First-principles data

With r2SCAN+rVV10, we obtain for MeOH adsorbed on amorphous Al2O3 with 7.2 F per nm² (coverage 0.90 per nm², intact) (remark: one small patch, and a learned potential made the glass; the surface is metastable, as it has a lower form) a shortest adsorbate–surface O–Al distance of 1.93 angstrom, a maximum adsorption-induced C–O bond length change of 0.043 angstrom, a maximum adsorption-induced C–H bond length change of -0.010 angstrom and a maximum adsorption-induced O–H bond length change of 0.004 angstrom.